Relaxed structures from a DFT study of a Si vacancy near the interface of HfO2 on Si(001)

They can include metastable forms and reference structures, such as a clean host or a free molecule. Learned potentials proposed many of the starting structures, and made any amorphous part.

A periodic cell (H4Hf39O90Si103), relaxed in r2SCAN:
236
Lattice="10.8885 0 0 0 10.8885 0 -0.3885 -0.5417 31.6355" pbc="T T T"
O 1.539 9.466 0.146
O 6.788 9.669 0.133
O 1.401 4.226 0.215
Si 7.763 8.325 0.428
Si 0.259 10.467 0.437
Si 2.495 3.022 0.546
Si 0.179 5.269 0.625
Si 2.649 8.379 0.681
Si 5.946 0.028 0.833
Si 6 4.877 0.78
Si 7.699 3.158 0.931
Si 1.274 1.342 1.707
Si 9.51 9.27 1.709
Si 4.138 3.983 1.926
Si 1.388 6.816 1.912
Si 6.763 6.774 1.918
Si 4.177 9.666 1.907
Si 9.512 4.172 1.97
Si 7.234 1.354 2.434
Si 2.664 0.07 3.179
Si 10.791 2.65 3.172
Si 2.722 5.39 3.241
Si 5.354 8.121 3.239
Si 10.808 8.101 3.239
Si 8.163 5.529 3.334
Si 5.441 2.653 3.377
Si 9.118 1.406 4.273
Si 1.29 4.021 4.534
Si 6.816 9.468 4.457
Si 1.225 9.594 4.505
Si 3.993 1.344 4.649
Si 6.696 4.182 4.641
Si 3.942 6.832 4.612
Si 9.507 6.817 4.699
Si 10.571 0.027 5.729
Si 5.428 -0.054 5.863
Si 8.049 2.755 5.905
Si -0.031 5.393 5.946
Si 2.56 8.214 5.911
Si 8.076 8.186 5.943
Si 2.607 2.709 5.958
Si 5.297 5.494 5.979
Si 1.124 1.343 7.173
Si 3.994 9.522 7.238
Si 6.699 1.357 7.266
Si 3.955 4.085 7.321
Si 9.438 4.07 7.272
Si 1.265 6.807 7.307
Si 6.689 6.833 7.298
Si 9.401 9.559 7.282
Si 2.555 -0.001 8.528
Si 5.322 2.7 8.644
Si 10.763 2.707 8.632
Si 8.063 5.444 8.603
Si 5.308 8.171 8.644
Si 10.753 8.168 8.634
Si 8.037 0.006 8.662
Si 2.608 5.449 8.69
Si 3.888 1.342 9.956
Si 9.406 1.372 10.007
Si 1.218 4.065 10.021
Si 6.702 4.095 9.965
Si 3.986 6.802 10.036
Si 9.389 6.79 10.001
Si 1.261 9.526 9.957
Si 6.642 9.529 10.015
Si -0.09 0.006 11.322
Si 8.053 2.764 11.34
Si 7.974 8.11 11.349
Si 5.233 -0.009 11.35
Si 2.572 2.693 11.379
Si 5.345 5.409 11.37
Si 10.747 5.431 11.385
Si 2.596 8.173 11.351
Si 6.594 1.446 12.609
Si 9.385 9.512 12.573
Si 3.966 4.046 12.714
Si 1.267 6.789 12.709
Si 1.222 1.341 12.783
Si 9.391 4.08 12.785
Si 6.654 6.745 12.799
Si 3.906 9.507 12.779
Si 7.998 0.053 13.791
Si 10.708 8.161 13.948
Si 5.289 2.707 14.131
Si 2.665 5.424 14.083
Si 5.237 8.095 14.129
Si 2.56 -0.017 14.188
Si -0.107 2.737 14.16
Si 8.015 5.38 14.202
Si 6.694 9.604 15.145
Si 9.248 1.329 15.288
Si 9.484 6.779 15.404
Si 1.132 9.432 15.426
Si 1.327 4.104 15.511
Si 3.975 1.314 15.566
Si 6.61 4.032 15.608
Si 3.937 6.734 15.631
Si 8.116 8.345 16.427
Si 10.327 -0.282 16.55
Si 0.349 5.877 16.712
Si 1.997 7.63 16.652
Si 5.559 -0.013 16.751
Si 7.692 2.294 16.783
Si 2.917 2.97 16.895
Si 5.149 5.21 17.105
O 9.179 9.49 17.198
O 6.648 1.107 17.328
O 6.983 7.659 17.332
O 4.034 4.027 17.579
O 10.576 0.436 18.015
H 8.396 2.831 17.974
O 5.003 9.894 17.967
H 2.18 8.063 18.056
O -0.021 5.426 18.221
O 2.349 2.333 18.295
O 5.734 5.765 18.537
Hf 5.962 8 19.032
Hf 9.213 10.229 19.297
O 7.697 8.989 19.417
Hf 0.978 1.396 19.453
O 1.649 10.289 19.538
O 3.89 7.881 19.582
Hf 3.655 9.991 19.701
O 10.555 2.838 19.78
O 8.061 0.887 19.881
O 4.303 1.056 19.937
O 8.557 6.158 19.851
O 5.946 3.013 20.032
Hf 10.09 4.861 19.951
Hf 3.913 3.167 20.195
O 10.092 8.741 20.3
Hf 6.801 4.96 20.445
O 2.446 4.553 20.484
O 8.477 3.777 20.638
O 5.459 9.723 20.629
O 10.464 0.376 20.781
Hf 6.222 0.891 20.773
O 6.494 7.136 20.757
O 4.782 5.058 21.047
O 2.057 1.963 21.067
Hf 3.307 6.606 21.136
Hf 8.363 7.851 21.181
Hf 9.183 2.014 21.365
O 0.305 5.271 21.539
Hf 0.83 9.568 21.47
O 1.485 7.636 21.582
O 2.92 10.071 21.635
O 7.581 9.896 21.91
O 7.294 1.941 22.172
O 4.018 2.874 22.233
Hf 1.624 3.798 22.277
O 4.382 7.66 22.332
O 9.092 6.345 22.427
O 6.863 4.953 22.493
O 5.228 0.478 22.648
O -0.26 2.81 22.561
Hf 3.186 0.874 22.734
O 10.134 8.726 22.847
Hf 5.663 9.101 22.756
O 3.003 5.41 22.939
Hf 0.118 6.749 23.004
Hf 4.991 4.511 23.231
O 1.027 -0.288 23.28
O 7.377 7.965 23.276
O 9.171 0.766 23.431
O 2.002 2.242 23.673
Hf 8.586 9.742 23.732
Hf 7.781 6.008 24.033
Hf 0.177 1.464 24.092
Hf 6.785 1.491 24.088
O 0.815 5.021 24.052
O 1.602 7.695 24.346
O 6.001 3.241 24.372
O 3.285 -0.245 24.484
O 5.67 5.984 24.526
O 6.61 10.361 24.462
O 9.878 6.643 24.842
O 4.936 8.568 24.76
Hf 2.583 5.94 24.949
O 3.635 4.194 25.121
O 8.492 4.406 25.206
Hf 1.617 9.563 25.216
O 0.206 2.837 25.544
O 5.114 1.361 25.655
O 8.793 9.595 25.72
O 0.703 0.386 25.798
O 7.954 1.506 25.793
Hf 10.452 4.773 25.761
O 7.588 7.003 25.898
Hf 4.803 10.278 25.863
Hf 5.611 7.24 26.135
Hf 4.316 2.971 26.502
O 1.358 5.574 26.526
O 3.596 6.777 26.519
Hf 9.367 7.755 26.576
O 0.303 8.705 26.697
O 3.061 9.431 26.715
Hf 7.727 3.298 26.859
O 5.876 4.213 26.908
O 6.156 9.195 27.076
Hf 7.966 -0.109 27.32
O 9.717 3.355 27.35
Hf 0.42 1.806 27.371
O 2.431 2.676 27.399
O 9.87 5.972 27.512
O 9.786 0.455 27.89
O 4.428 0.345 28.062
O 7.098 1.739 28.07
Hf 2.211 6.55 28.107
O 5.931 6.79 28.196
O 8.864 8.86 28.236
O 1.38 0.173 28.552
Hf 3.027 9.87 28.643
O 7.785 4.372 28.73
Hf -0.136 9.675 28.713
O 4.694 2.958 28.766
O 3.593 5.259 28.783
Hf 5.785 4.895 28.91
O 1.61 8.364 28.933
Hf 9.996 4.588 29.03
O 0.44 2.91 29.126
O 6.956 -0.422 29.163
Hf 2.421 3.552 29.233
O 1.113 5.285 29.186
Hf 6.36 8.528 29.245
Hf 5.646 1.182 29.372
O 4.447 8.819 29.569
O 7.443 7.322 30.507
O 10.219 10.155 30.563
O 2.783 2.253 30.715
O 5.492 4.71 30.843
O 9.844 5.119 30.933
H 7.551 2.146 31.142
H 2.866 7.125 31.156
O 5.207 0.52 31.253

A periodic cell (H4Hf39O90Si103, charge +1, net moment 1 μB), relaxed in r2SCAN:
236
Lattice="10.8885 0 0 0 10.8885 0 -0.3885 -0.5417 31.6355" pbc="T T T"
O 1.553 9.428 0.209
O 1.209 4.16 0.296
Si 7.674 8.417 0.396
Si 0.283 10.462 0.393
Si 2.428 3.091 0.55
Si 5.419 10.752 0.457
Si 0.01 5.219 0.648
Si 7.474 3.262 0.723
Si 5.832 5.038 0.748
Si 2.527 8.233 0.765
Si 1.265 1.333 1.685
Si 9.409 9.487 1.657
Si 6.593 1.397 1.827
Si 3.998 4.121 1.944
Si 9.334 4.056 1.928
Si 1.175 6.777 1.973
Si 6.724 6.871 1.961
Si 4.049 9.55 2
Si 8.168 0.098 2.964
Si 10.748 2.618 3.139
Si 2.557 0.024 3.192
Si 10.641 8.165 3.205
Si 5.25 2.664 3.285
Si 2.613 5.465 3.273
Si 8.061 5.468 3.298
Si 5.348 8.144 3.38
Si 9.376 1.316 4.535
Si 1.202 4.038 4.52
Si 1.162 9.525 4.53
Si 3.914 1.293 4.615
Si 6.632 4.07 4.583
Si 9.328 6.86 4.642
Si 3.927 6.809 4.67
Si 10.683 -0.048 5.919
Si 8 2.674 5.894
Si 10.722 5.408 5.933
Si 2.49 8.152 5.935
Si 7.839 8.189 5.902
Si 5.25 -0.099 5.968
Si 2.521 2.683 5.964
Si 5.255 5.386 5.976
Si 1.146 1.316 7.283
Si 6.65 1.285 7.263
Si 3.883 4.032 7.325
Si 9.349 4.038 7.261
Si 1.171 6.761 7.311
Si 6.595 6.787 7.296
Si 3.883 9.456 7.299
Si 9.27 9.501 7.258
Si 2.522 -0.028 8.629
Si 5.25 2.646 8.647
Si 10.697 2.691 8.647
Si 7.999 5.413 8.61
Si 10.649 8.113 8.631
Si 7.973 -0.043 8.688
Si 2.53 5.403 8.694
Si 5.229 8.109 8.676
Si 3.869 1.298 10.013
Si 9.348 1.341 10.014
Si 1.159 4.028 10.039
Si 6.637 4.056 9.961
Si 9.325 6.742 10.021
Si 1.166 9.482 9.969
Si 6.579 9.476 10.03
Si 3.903 6.753 10.054
Si 10.734 -0.022 11.34
Si 7.997 2.736 11.345
Si 5.204 -0.055 11.391
Si 2.523 2.66 11.4
Si 5.28 5.367 11.378
Si 10.697 5.396 11.407
Si 2.52 8.134 11.362
Si 7.921 8.071 11.368
Si 6.559 1.413 12.629
Si 9.332 9.476 12.589
Si 3.916 4.012 12.732
Si 1.214 6.753 12.73
Si 1.173 1.304 12.796
Si 9.341 4.045 12.795
Si 6.6 6.705 12.807
Si 3.849 9.467 12.787
Si 7.965 0.029 13.812
Si 10.664 8.132 13.966
Si 5.252 2.677 14.141
Si 2.624 5.398 14.099
Si 5.19 8.063 14.139
Si 2.519 -0.048 14.199
Si -0.149 2.71 14.169
Si 7.973 5.352 14.212
Si 6.656 9.575 15.149
Si 9.218 1.304 15.305
Si 9.444 6.749 15.417
Si 1.097 9.401 15.436
Si 1.289 4.074 15.516
Si 3.941 1.286 15.568
Si 6.574 4.005 15.614
Si 3.9 6.707 15.644
Si 8.086 8.327 16.438
Si 10.303 10.584 16.563
Si 0.315 5.847 16.721
Si 1.961 7.601 16.666
Si 5.53 -0.035 16.753
Si 7.662 2.274 16.796
Si 2.889 2.944 16.895
Si 5.122 5.187 17.112
O 9.153 9.47 17.196
O 6.617 1.086 17.326
O 6.947 7.635 17.325
O 4.007 4.001 17.566
O 10.565 0.41 18.022
H 8.363 2.817 17.985
O 4.978 9.872 17.961
H 2.145 8.032 18.069
O -0.036 5.391 18.228
O 2.326 2.299 18.284
O 5.711 5.739 18.536
Hf 5.953 7.982 19.043
Hf 9.206 10.214 19.313
O 7.698 8.963 19.404
Hf 0.974 1.379 19.468
O 1.65 10.275 19.54
O 3.887 7.871 19.577
Hf 3.654 9.982 19.707
O 10.554 2.82 19.79
O 8.555 6.132 19.843
O 8.064 0.883 19.884
O 4.311 1.043 19.933
O 5.957 2.997 20.026
Hf 10.092 4.84 19.974
Hf 3.925 3.151 20.211
O 10.096 8.725 20.3
Hf 6.811 4.937 20.447
O 2.464 4.538 20.485
O 5.47 9.706 20.619
O 8.485 3.759 20.663
O 10.466 0.359 20.788
Hf 6.228 0.878 20.776
O 6.498 7.111 20.753
O 2.07 1.952 21.071
O 4.798 5.041 21.056
Hf 3.318 6.598 21.136
Hf 8.368 7.832 21.171
Hf 9.19 1.992 21.388
O 0.33 5.26 21.544
Hf 0.838 9.561 21.479
O 1.503 7.628 21.578
O 2.929 10.054 21.636
O 7.609 9.882 21.884
O 7.288 1.928 22.187
O 4.039 2.858 22.243
Hf 1.643 3.792 22.285
O 4.399 7.654 22.33
O 9.121 6.33 22.413
O 6.885 4.921 22.498
O 5.23 0.447 22.647
O -0.241 2.808 22.566
Hf 3.187 0.851 22.745
Hf 5.684 9.093 22.75
O 10.165 8.719 22.846
O 3.02 5.418 22.931
Hf 0.144 6.75 22.997
Hf 5.001 4.511 23.223
O 7.403 7.949 23.249
O 1.057 -0.27 23.274
O 9.205 0.759 23.401
O 2.025 2.24 23.683
Hf 8.607 9.743 23.716
Hf 7.822 5.994 24.015
Hf 0.196 1.462 24.095
Hf 6.777 1.479 24.1
O 0.85 5.026 24.059
O 1.625 7.717 24.344
O 5.971 3.237 24.424
O 6.667 10.346 24.439
O 3.297 -0.268 24.496
O 5.713 5.98 24.514
O 9.922 6.643 24.838
O 4.963 8.575 24.756
Hf 2.605 5.98 24.941
O 3.651 4.225 25.082
O 8.535 4.406 25.215
Hf 1.658 9.567 25.258
O 0.245 2.844 25.549
O 5.124 1.322 25.596
O 8.867 9.606 25.706
O 0.723 0.383 25.805
O 7.993 1.509 25.77
Hf 10.505 4.787 25.765
O 7.64 7.026 25.846
Hf 4.79 10.261 25.893
Hf 5.663 7.239 26.098
Hf 4.387 2.993 26.394
O 1.4 5.634 26.542
O 3.65 6.812 26.489
Hf 9.397 7.756 26.566
O 0.352 8.682 26.737
O 3.062 9.466 26.789
Hf 7.791 3.285 26.855
O 5.93 4.189 26.912
O 6.235 9.192 27.052
Hf 8.013 -0.134 27.308
O 2.52 2.687 27.349
Hf 0.484 1.815 27.367
O 9.768 3.371 27.366
O 9.89 5.979 27.513
O 4.494 0.321 27.947
O 9.824 0.484 27.876
O 7.094 1.7 28.02
Hf 2.31 6.644 28.103
O 6.112 6.728 28.12
O 8.893 8.883 28.217
O 1.443 0.205 28.547
O 3.67 5.289 28.693
Hf -0.055 9.697 28.656
O 4.742 2.959 28.811
O 7.821 4.325 28.758
Hf 3.129 9.909 28.796
Hf 5.851 4.891 28.898
Hf 10.085 4.617 29.021
O 1.662 8.435 28.999
O 0.534 2.964 29.1
O 6.953 -0.441 29.195
Hf 2.511 3.613 29.157
O 1.195 5.354 29.191
Hf 6.401 8.479 29.168
Hf 5.634 1.159 29.279
O 4.433 8.488 29.298
O 7.496 7.36 30.517
O 10.293 10.156 30.52
O 4.462 0.005 30.7
O 2.791 2.437 30.757
O 5.367 4.944 30.837
H 7.293 2.38 30.884
O 9.786 5.132 30.922
H 2.832 7.018 31.268
O 6.142 9.061 31.632

A periodic cell (H4Hf39O90Si103, charge +1, net moment 1 μB), relaxed in r2SCAN:
236
Lattice="10.8885 0 0 0 10.8885 0 -0.3885 -0.5417 31.6355" pbc="T T T"
O 1.72 9.524 0.027
O 1.368 4.21 0.245
O 6.796 9.677 0.192
Si 0.37 10.424 0.329
Si 7.781 8.343 0.397
Si 2.479 3.02 0.542
Si 0.153 5.265 0.613
Si 2.708 8.367 0.65
Si 5.932 0.031 0.831
Si 5.988 4.866 0.773
Si 7.691 3.141 0.954
Si 9.647 9.234 1.54
Si 1.257 1.321 1.683
Si 4.123 3.981 1.927
Si 1.372 6.841 1.873
Si 6.786 6.779 1.895
Si 4.17 9.685 1.922
Si 9.494 4.169 1.986
Si 7.181 1.351 2.473
Si 2.635 0.074 3.178
Si 10.76 2.619 3.158
Si 2.695 5.398 3.209
Si 5.347 8.12 3.208
Si 10.807 8.12 3.214
Si 8.138 5.524 3.341
Si 5.413 2.656 3.399
Si 9.088 1.381 4.297
Si 1.245 4.035 4.513
Si 1.199 9.603 4.504
Si 3.91 6.828 4.612
Si 3.922 1.377 4.652
Si 6.668 4.19 4.652
Si 9.481 6.844 4.665
Si 6.517 9.345 4.783
Si 10.556 0.031 5.746
Si 8.017 2.755 5.907
Si -0.072 5.413 5.929
Si 2.528 8.222 5.906
Si 5.293 0.027 5.981
Si 2.554 2.745 5.961
Si 5.27 5.506 5.981
Si 8.109 8.197 5.992
Si 1.087 1.371 7.183
Si 6.676 1.392 7.31
Si 3.918 4.104 7.326
Si 9.403 4.084 7.264
Si 1.231 6.812 7.303
Si 6.636 6.854 7.314
Si 3.902 9.514 7.299
Si 9.393 9.593 7.326
Si 2.494 0.029 8.56
Si 10.724 2.73 8.638
Si 8.035 5.461 8.603
Si 10.735 8.176 8.649
Si 8.003 0.023 8.691
Si 5.283 2.729 8.662
Si 2.574 5.465 8.694
Si 5.272 8.192 8.671
Si 3.855 1.361 9.969
Si 9.376 1.395 10.02
Si 1.185 4.08 10.024
Si 6.664 4.123 9.972
Si 3.947 6.814 10.047
Si 9.359 6.803 10.007
Si 1.221 9.539 9.981
Si 6.61 9.545 10.036
Si -0.128 0.024 11.335
Si 8.019 2.788 11.343
Si 5.198 0.008 11.36
Si 2.538 2.71 11.386
Si 5.311 5.428 11.379
Si 10.716 5.443 11.389
Si 7.944 8.12 11.357
Si 2.565 8.189 11.361
Si 6.561 1.465 12.608
Si 9.351 9.524 12.579
Si 3.933 4.061 12.718
Si 1.235 6.801 12.711
Si 1.19 1.356 12.789
Si 9.36 4.095 12.788
Si 6.622 6.758 12.806
Si 3.874 9.52 12.785
Si 7.966 0.072 13.786
Si 10.678 8.171 13.949
Si 5.258 2.721 14.13
Si 2.635 5.438 14.083
Si 5.205 8.108 14.132
Si 2.529 -0.004 14.188
Si -0.14 2.751 14.161
Si 7.985 5.391 14.203
Si 6.666 9.617 15.135
Si 9.217 1.341 15.286
Si 9.456 6.787 15.402
Si 1.105 9.44 15.421
Si 1.299 4.114 15.505
Si 3.948 1.324 15.559
Si 6.582 4.04 15.605
Si 3.908 6.745 15.631
Si 8.082 8.351 16.416
Si 10.296 -0.277 16.537
Si 5.53 -0.005 16.741
Si 0.323 5.886 16.707
Si 1.968 7.64 16.65
Si 7.662 2.302 16.785
Si 2.888 2.976 16.885
Si 5.122 5.215 17.095
O 9.15 9.493 17.178
O 6.615 1.116 17.319
O 6.94 7.661 17.303
O 4.006 4.033 17.564
O 4.971 9.893 17.943
O 10.548 0.435 17.999
H 8.366 2.84 17.974
H 2.146 8.076 18.052
O -0.041 5.422 18.21
O 2.329 2.329 18.282
O 5.714 5.763 18.524
Hf 5.941 7.99 19.024
Hf 9.192 10.216 19.282
Hf 0.956 1.383 19.436
O 7.684 8.967 19.392
O 1.625 10.275 19.509
O 3.868 7.866 19.557
Hf 3.629 9.975 19.675
O 10.533 2.825 19.761
O 8.529 6.14 19.82
O 8.039 0.872 19.859
O 4.276 1.04 19.918
Hf 10.064 4.845 19.935
O 5.926 2.996 19.999
Hf 3.892 3.151 20.167
O 10.079 8.721 20.27
Hf 6.781 4.944 20.423
O 2.427 4.534 20.46
O 8.454 3.76 20.619
O 5.443 9.705 20.595
Hf 6.197 0.882 20.745
O 6.476 7.126 20.748
O 10.444 0.36 20.763
O 2.037 1.946 21.046
O 4.764 5.038 21.022
Hf 3.284 6.584 21.108
Hf 8.353 7.831 21.158
Hf 9.161 1.997 21.345
Hf 0.809 9.545 21.441
O 0.289 5.248 21.516
O 1.465 7.614 21.555
O 2.897 10.051 21.607
O 7.573 9.863 21.881
O 7.269 1.925 22.149
O 4.006 2.848 22.205
Hf 1.604 3.774 22.251
O 4.357 7.641 22.304
O 9.075 6.313 22.396
O 10.609 2.789 22.54
O 6.844 4.92 22.471
O 5.214 0.452 22.619
Hf 3.174 0.853 22.701
Hf 5.652 9.068 22.718
O 10.111 8.696 22.813
O 2.986 5.386 22.91
Hf 0.1 6.725 22.976
Hf 4.971 4.481 23.202
O 1.002 -0.322 23.259
O 7.365 7.937 23.258
O 9.146 0.747 23.409
O 1.987 2.214 23.646
Hf 8.569 9.718 23.705
O 0.798 4.995 24.026
Hf 7.765 5.978 24.002
Hf 0.16 1.436 24.062
Hf 6.768 1.466 24.063
O 1.584 7.667 24.318
O 3.272 -0.274 24.448
O 5.973 3.212 24.362
O 6.595 10.335 24.433
O 5.653 5.954 24.496
O 4.925 8.535 24.725
O 9.86 6.614 24.813
Hf 2.563 5.913 24.915
O 3.616 4.168 25.084
O 8.476 4.376 25.182
Hf 1.608 9.54 25.175
O 0.19 2.81 25.515
O 5.1 1.325 25.627
Hf 10.437 4.745 25.731
O 8.774 9.566 25.694
O 0.695 0.36 25.77
O 7.936 1.481 25.774
Hf 4.791 10.244 25.822
O 7.569 6.964 25.876
Hf 5.59 7.204 26.097
Hf 4.312 2.948 26.453
O 1.344 5.535 26.5
O 3.58 6.742 26.49
Hf 9.343 7.72 26.541
O 0.284 8.678 26.658
O 3.055 9.399 26.679
Hf 7.72 3.272 26.836
O 5.865 4.184 26.89
O 6.14 9.16 27.046
Hf 7.959 -0.131 27.29
Hf 0.42 1.784 27.336
O 9.71 3.331 27.329
O 2.431 2.652 27.361
O 9.862 5.946 27.49
O 9.78 0.435 27.848
O 4.42 0.314 28.037
O 7.086 1.716 28.054
Hf 2.199 6.51 28.071
O 5.911 6.75 28.163
O 8.854 8.836 28.201
O 1.388 0.145 28.496
Hf -0.131 9.645 28.623
Hf 3.021 9.833 28.607
O 7.775 4.345 28.712
O 4.682 2.928 28.753
O 3.587 5.232 28.766
Hf 5.774 4.859 28.887
O 1.613 8.323 28.884
Hf 9.995 4.559 29.004
O 6.948 -0.451 29.137
O 0.442 2.88 29.101
Hf 2.424 3.521 29.196
O 1.109 5.252 29.175
Hf 6.345 8.5 29.174
Hf 5.635 1.149 29.339
O 4.455 8.815 29.567
O 7.415 7.335 30.484
O 10.283 10.134 30.489
O 2.767 2.256 30.717
O 5.496 4.679 30.836
O 9.817 5.083 30.918
H 7.561 2.099 31.187
H 2.981 7.069 31.187
O 5.214 0.524 31.257

A periodic cell (H4Hf39O90Si103, charge +2), relaxed in r2SCAN:
236
Lattice="10.8885 0 0 0 10.8885 0 -0.3885 -0.5417 31.6355" pbc="T T T"
O 1.357 4.265 0.294
Si 0.59 10.422 0.264
Si 7.902 8.328 0.476
Si 2.481 3.085 0.58
Si 0.139 5.323 0.602
Si 2.88 8.493 0.615
O 7.269 9.83 0.68
Si 5.998 4.954 0.787
Si 6.138 0.096 0.966
Si 7.709 3.245 0.99
Si 10.134 8.771 1.33
Si 1.278 1.357 1.712
Si 1.314 7.062 1.758
Si 4.1 4.119 1.949
Si 9.516 4.252 2.032
Si 6.816 6.828 1.962
Si 4.303 9.753 1.965
Si 7.181 1.534 2.569
Si 2.712 0.143 3.182
Si 10.772 2.672 3.18
Si 2.632 5.543 3.217
Si 5.393 8.173 3.281
Si 8.16 5.583 3.402
Si 10.829 8.24 3.408
Si 5.396 2.812 3.462
Si 9.097 1.478 4.351
Si 1.239 4.121 4.527
Si 3.9 6.919 4.64
Si 1.291 9.727 4.578
Si 3.942 1.468 4.685
Si 6.68 4.286 4.729
Si 9.479 6.892 4.751
Si 6.53 9.405 4.865
Si 10.574 0.118 5.79
Si 5.309 0.11 6.025
Si 2.566 2.834 5.981
Si 8.028 2.834 5.97
Si -0.056 5.47 5.991
Si 5.26 5.591 6.026
Si 2.56 8.305 5.978
Si 8.127 8.274 6.068
Si 1.101 1.464 7.22
Si 9.413 4.156 7.325
Si 6.691 1.463 7.36
Si 3.926 4.175 7.367
Si 1.248 6.883 7.35
Si 6.628 6.934 7.364
Si 3.926 9.603 7.36
Si 9.424 9.67 7.378
Si 2.503 0.112 8.601
Si 8.037 5.535 8.646
Si 8.02 0.092 8.736
Si 5.292 2.798 8.704
Si 10.736 2.801 8.689
Si 2.588 5.533 8.739
Si 10.753 8.243 8.698
Si 5.285 8.272 8.729
Si 3.868 1.43 10.013
Si 6.674 4.188 10.012
Si 9.369 6.87 10.047
Si 1.239 9.607 10.021
Si 9.392 1.458 10.064
Si 1.201 4.146 10.069
Si 3.962 6.879 10.091
Si 6.631 9.613 10.085
Si -0.113 0.084 11.375
Si 5.21 0.069 11.399
Si 2.551 2.774 11.428
Si 8.032 2.85 11.379
Si 5.323 5.49 11.419
Si 10.726 5.504 11.426
Si 7.957 8.181 11.403
Si 2.578 8.251 11.399
Si 6.574 1.524 12.64
Si 9.37 9.58 12.617
Si 1.249 6.856 12.744
Si 1.204 1.412 12.825
Si 3.95 4.12 12.755
Si 9.374 4.15 12.822
Si 6.637 6.812 12.845
Si 3.889 9.575 12.819
Si 7.98 0.13 13.816
Si 10.691 8.218 13.981
Si 2.649 5.493 14.117
Si 2.541 0.045 14.218
Si -0.129 2.803 14.195
Si 5.271 2.772 14.161
Si 7.998 5.438 14.237
Si 5.214 8.158 14.165
Si 6.683 9.663 15.154
Si 9.229 1.391 15.319
Si 9.474 6.825 15.43
Si 1.123 9.483 15.446
Si 1.317 4.159 15.532
Si 3.965 1.365 15.582
Si 6.6 4.08 15.633
Si 3.923 6.792 15.667
Si 8.09 8.383 16.429
Si 10.307 -0.244 16.55
Si 0.342 5.926 16.735
Si 1.981 7.686 16.682
Si 5.544 0.03 16.762
Si 7.671 2.341 16.821
Si 2.905 3.01 16.909
Si 5.139 5.246 17.117
O 9.16 9.525 17.187
O 6.621 1.154 17.348
O 6.939 7.687 17.299
O 4.024 4.064 17.591
O 4.983 9.915 17.949
O 10.563 0.455 18.016
H 8.369 2.88 18.013
H 2.15 8.129 18.082
O -0.015 5.442 18.232
O 2.359 2.349 18.305
O 5.744 5.78 18.544
Hf 5.968 7.992 19.043
Hf 9.217 10.214 19.293
Hf 0.978 1.38 19.443
O 7.719 8.953 19.396
O 1.645 10.274 19.509
O 3.891 7.859 19.56
Hf 3.646 9.965 19.673
O 10.557 2.822 19.775
O 8.542 6.131 19.816
O 8.058 0.866 19.867
O 4.286 1.032 19.933
Hf 10.082 4.839 19.943
O 5.947 2.987 19.992
Hf 3.91 3.145 20.152
O 10.114 8.71 20.26
Hf 6.803 4.939 20.424
O 2.449 4.522 20.463
O 8.472 3.75 20.622
O 5.47 9.7 20.589
Hf 6.213 0.888 20.741
O 10.467 0.352 20.774
O 6.502 7.13 20.774
O 4.787 5.026 21.02
O 2.055 1.933 21.055
Hf 3.302 6.567 21.102
Hf 8.393 7.819 21.159
Hf 9.182 1.991 21.349
Hf 0.83 9.526 21.438
O 0.316 5.226 21.52
O 1.486 7.595 21.556
O 2.913 10.037 21.607
O 7.613 9.827 21.878
O 7.29 1.917 22.151
O 4.032 2.829 22.195
Hf 1.626 3.75 22.251
O 4.371 7.625 22.299
O 9.099 6.278 22.388
O 6.866 4.888 22.472
O 5.246 0.433 22.62
O -0.259 2.769 22.555
Hf 3.209 0.839 22.689
Hf 5.689 9.032 22.695
O 10.123 8.659 22.798
O 3.01 5.364 22.907
Hf 0.123 6.702 22.971
Hf 4.99 4.449 23.191
O 1.005 -0.365 23.274
O 7.395 7.907 23.271
O 9.159 0.73 23.421
O 2.013 2.181 23.645
Hf 8.596 9.694 23.704
O 0.823 4.965 24.024
Hf 7.792 5.946 23.992
Hf 0.186 1.404 24.061
Hf 6.798 1.437 24.059
O 1.602 7.639 24.322
O 3.293 -0.298 24.441
O 5.974 3.173 24.369
O 6.627 10.307 24.425
O 5.675 5.919 24.487
O 4.947 8.506 24.705
O 9.883 6.578 24.808
Hf 2.581 5.884 24.903
O 3.633 4.137 25.074
O 8.499 4.339 25.185
Hf 1.641 9.516 25.169
O 0.225 2.775 25.521
O 5.135 1.284 25.642
Hf 10.463 4.706 25.721
O 8.807 9.532 25.696
O 0.724 0.328 25.779
O 7.961 1.451 25.783
Hf 4.812 10.208 25.802
O 7.591 6.925 25.877
Hf 5.607 7.166 26.066
Hf 4.343 2.919 26.429
O 1.368 5.49 26.495
O 3.601 6.715 26.48
Hf 9.362 7.678 26.529
O 0.312 8.64 26.666
O 3.087 9.38 26.689
Hf 7.749 3.241 26.84
O 5.889 4.136 26.896
O 6.165 9.127 27.016
Hf 7.996 -0.153 27.279
Hf 0.46 1.749 27.337
O 9.74 3.291 27.335
O 2.476 2.609 27.364
O 9.895 5.907 27.487
O 9.817 0.396 27.852
O 4.451 0.283 28.078
O 7.126 1.686 28.071
Hf 2.221 6.47 28.053
O 5.935 6.698 28.135
O 8.886 8.782 28.202
O 1.425 0.104 28.503
Hf -0.094 9.596 28.586
Hf 3.057 9.798 28.625
O 7.801 4.319 28.721
O 3.617 5.196 28.748
O 4.726 2.895 28.809
Hf 5.795 4.817 28.889
O 1.657 8.273 28.881
Hf 10.033 4.523 28.991
O 6.998 -0.497 29.123
O 0.483 2.845 29.108
Hf 6.372 8.463 29.085
Hf 2.468 3.49 29.19
O 1.144 5.216 29.185
Hf 5.693 1.103 29.356
O 4.527 8.814 29.603
O 10.35 10.054 30.493
O 7.328 7.445 30.559
O 2.787 2.293 30.776
O 5.522 4.765 30.855
O 9.805 5.096 30.902
H 7.604 2.174 31.243
H 3.132 7.085 31.225
O 5.4 0.456 31.3
O 1.667 9.201 31.54
